compound, space group, case, theory, remark, result
amorphous form of InGaZnO4, -, "In atom (bonded to 4 O and 1 H; to 5 O without the defect; 2.00 Å from the defect) at an O vacancy holding one H (charge +1; as H on metal; the missing O was bonded to 2 In and 1 Zn; nearest metals In at 2.0 Å, In at 2.2 Å, Zn at 2.6 Å, Ga at 3.4 Å and Ga at 3.6 Å)", LAK on r²SCAN geometries, "such values missed their lab check, which had only other elements; a learned potential made the glass; includes a lasting rearrangement of the glass", quadrupole coupling C_Q of ¹¹⁵In -154 MHz
amorphous In-Ga-Zn oxide (In:Ga:Zn = 4:1:1), -, "Ga atom (with a share of the trapped electrons; neighbours O at 1.94, 1.95, 1.97 and 2.19 Å; nearest metal In at 2.81 Å; 1.69 Å from the defect) at an O vacancy holding one H (charge -1; as H on metal; the missing O was bonded to 3 In and 1 Zn; nearest metals Ga at 1.7 Å, In at 1.7 Å, In at 2.5 Å, In at 2.9 Å and Zn at 3.2 Å)", LAK ΔSCF on r²SCAN geometries, "not checked against measurements; a learned potential made the glass; metals trap two of the electrons, and in HSE06 such forms are almost never as stable as charge +1; without the cell's charged background, about 0.2 eV higher per unit of positive charge", core-level Ga 2p binding-energy shift (relative to its element's mean in the defect-free film) -0.45 eV
"As-doped 4H-SiC (P6₃mc, 3.0×10²¹ cm⁻³, 6.25% of Si sites substituted)", -, "neutral dopant in a periodic supercell, quasi-cubic site with 4 C neighbors, undoped r2SCAN lattice parameters, 3m site symmetry, without SOC", HSE06 on r²SCAN geometries, "this method missed its lab check; another form is close in energy, and other methods may prefer it", optical effective mass of the electrons 0.494 m_e; unscreened plasma energy 2.91 eV
one Si atom filling a single Al vacancy in the top atomic layer of the Al-terminated (110) facet of Al3Ti, -, -, r²SCAN+rVV10 on rescaled rev-vdW-DF2 geometries, the same calculation in rev-vdW-DF2 missed its lab check on pure metals, "substitution energy (Si taken from solid Si, Al returned to solid Al) -0.32 eV; segregation energy (from the like site 5.4 Å deep, negative if this site is favored) -0.17 eV"
Zn2V3N, "P4_132, no. 213", crystal structure from r2SCAN, DFT-PBEsol, -, ballistic conductance per area (across the (001) plane) 0.184 ×10¹⁵ S/m²; ballistic conductance per area (across the (110) plane) 0.178 ×10¹⁵ S/m²; ballistic conductance per area (across the (111) plane) 0.181 ×10¹⁵ S/m²
Mo(cyclo-CCHCHCHCHCH)(C6H6) adsorbed on the Mo(110) surface, -, -, RPBE//rev-vdW-DF2, the same calculation in rev-vdW-DF2 missed its lab check, "formation energy (against Mo(s), CH4(g) and H2(g)) 13.77 eV"
Be + Cd system (two neutral atoms in free space), -, "lowest-energy electronic solution found, vs. two non-interacting atoms", scalar-relativistic MP2, not checked against measurements, interaction energy (0.125 Å apart) 8806.0 eV; interaction energy (0.15 Å apart) 6399.7 eV; interaction energy (0.2 Å apart) 3796.6 eV; interaction energy (0.25 Å apart) 2433.2 eV; interaction energy (0.3 Å apart) 1609.1 eV; interaction energy (0.35 Å apart) 1098.5 eV
4H-SiC, P63mc, "F on C's site next to a vacancy of Si, 4H polytype, charge -2, spin 1/2, on the hexagonal site of Si and the quasi-cubic site of C, about C1 symmetry, nucleus: Si with 4 C at 1.83 to 1.92 Å, 1.83 Å from the atom with the most spin", DD-PBE0 on HSE06 geometries, -, net spin on the atom (in its Voronoi cell) 0.011 electrons